First-principles data

Formula & Space group & Case & Functional & Voronoi atomic spin population ρ [electrons] & Atomic s spin population ρ$_s$ (PAW sphere) [electrons] & Integrated p spin density inside the atomic PAW sphere [electrons] \\
\hline
diamond cubic Si & Fd-3m & Se on Si's site, charge +1, spin 1/2, about Td symmetry, nucleus: Si with 4 Si at 2.36 Å, 5.83 Å from the atom with the most spin, mean of 12 alike & HSE06 hybrid DFT & 0.006 & 0.001 & 0.001 \\